K2SrPbSi2O7 [P3] by r2SCAN → optical absorption threshold at 10 per micron 4.202 eV, reflectance (589 nm) 8.368 %, n at 589 nm 1.814, imaginary part of the refractive index at 589 nm 0.000, n at 193 nm 1.702, imaginary part of the refractive index at 193 nm 0.689
Al2SeSCl2 [Pm, monoclinic], uniaxial [010] strain of +2.4%, laterally clamped by r²SCAN+D3(BJ) → optical absorption threshold at 10 per micron 4.858 eV, reflectance (589 nm) 12.03 %, n at 589 nm 2.062, imaginary part of the refractive index at 589 nm 0.000, n at 193 nm 2.544, imaginary part of the refractive index at 193 nm 1.619
PbTe [P63/mmc], -2% uniaxial strain along [0001] by TASK → optical absorption threshold at 10 per micron 2.297 eV, reflectance (589 nm) 42.47 %, n at 589 nm 4.737, imaginary part of the refractive index at 589 nm 0.143, n at 193 nm 0.759, imaginary part of the refractive index at 193 nm 2.191; vs experiment: unstrained PbTe (Fm-3m): refractive index = 5.5 (infrared)
RaPtCl6 [R-3m, rhombohedral], biaxially strained by +1.5% in the (0001) plane by HSE06 → optical absorption threshold at 10 per micron 3.619 eV, reflectance (589 nm) 11.97 %, n at 589 nm 2.058, imaginary part of the refractive index at 589 nm 0.000, n at 193 nm 1.619, imaginary part of the refractive index at 193 nm 0.703
Al4Si3GeO14 [R-3m], on the lattice of Sc4Si3GeO14 by evGW@r²SCAN → optical absorption threshold at 10 per micron 6.431 eV, reflectance (589 nm) 8.079 %, n at 589 nm 1.794, imaginary part of the refractive index at 589 nm 0.000, n at 193 nm 2.121, imaginary part of the refractive index at 193 nm 0.148
CaLaBiZrO6 [R3, rhombohedral] by HSE06 → optical absorption threshold at 10 per micron 5.191 eV, reflectance (589 nm) 11.98 %, n at 589 nm 2.059, imaginary part of the refractive index at 589 nm 0.000, n at 193 nm 2.715, imaginary part of the refractive index at 193 nm 0.657
MoSbF6 [R-3] by r2SCAN → optical absorption threshold at 10 per micron 4.557 eV, reflectance (589 nm) 8.858 %, n at 589 nm 1.847, imaginary part of the refractive index at 589 nm 0.000, n at 193 nm 1.364, imaginary part of the refractive index at 193 nm 0.761
zinc-blende MgSe [F-43m], +3% biaxial strain in the (001) plane, other dimensions held by mBJ → optical absorption threshold at 10 per micron 4.762 eV, reflectance (589 nm) 12.09 %, n at 589 nm 2.066, imaginary part of the refractive index at 589 nm 0.000, n at 193 nm 2.381, imaginary part of the refractive index at 193 nm 1.945; vs experiment: unstrained MgSe (phase not stated): refractive index = 2.42 (at 589 nm)
Zr2HfS2Se4 [P3m1], +1.5% biaxial strain in the (0001) plane by r²SCAN+rVV10 → optical absorption threshold at 10 per micron 1.734 eV, reflectance (589 nm) 40.95 %, n at 589 nm 4.019, imaginary part of the refractive index at 589 nm 1.427, n at 193 nm 1.771, imaginary part of the refractive index at 193 nm 2.062
AgYF4 [P4/mmm], on the lattice of AgSbF4 by HSE06 → optical absorption threshold at 10 per micron 7.614 eV, reflectance (589 nm) 4.024 %, n at 589 nm 1.502, imaginary part of the refractive index at 589 nm 0.000, n at 193 nm 1.648, imaginary part of the refractive index at 193 nm 0.024
AgAuSiSSe2 [P2_1, monoclinic] by r2SCAN (remark: doubtful: the cells may differ in a second way, such as a distortion that only some of them made, so their differences needn't come from the stated change) → optical absorption threshold at 10 per micron 2.812 eV, reflectance (589 nm) 24.22 %, n at 589 nm 2.938, imaginary part of the refractive index at 589 nm 0.029, n at 193 nm 1.862, imaginary part of the refractive index at 193 nm 1.589
Th4N2Bi2SO [C222, orthorhombic] by HSE06 → optical absorption threshold at 10 per micron 1.189 eV, reflectance (589 nm) 37.23 %, n at 589 nm 3.925, imaginary part of the refractive index at 589 nm 0.868, n at 193 nm 1.540, imaginary part of the refractive index at 193 nm 1.771
PbN3Cl [P2_1/m, monoclinic] by LAK → optical absorption threshold at 10 per micron 3.478 eV, reflectance (589 nm) 17.06 %, n at 589 nm 2.408, imaginary part of the refractive index at 589 nm 0.000, n at 193 nm 1.828, imaginary part of the refractive index at 193 nm 1.480
Sr2SI2 [P-3m1, trigonal] by r²SCAN+D3(BJ) → optical absorption threshold at 10 per micron 3.975 eV, reflectance (589 nm) 12.40 %, n at 589 nm 2.087, imaginary part of the refractive index at 589 nm 0.000, n at 193 nm 2.433, imaginary part of the refractive index at 193 nm 1.284
MgSc2SnO6 [P-3m1, trigonal] by rev-vdW-DF2 → optical absorption threshold at 10 per micron 3.344 eV, reflectance (589 nm) 14.75 %, n at 589 nm 2.241, imaginary part of the refractive index at 589 nm 0.101, n at 193 nm 2.359, imaginary part of the refractive index at 193 nm 0.852
BeHg3SeTe3 [Amm2], at 2 GPa by B3PW91 → optical absorption threshold at 10 per micron 2.395 eV, reflectance (589 nm) 28.51 %, n at 589 nm 3.246, imaginary part of the refractive index at 589 nm 0.362, n at 193 nm 2.026, imaginary part of the refractive index at 193 nm 1.952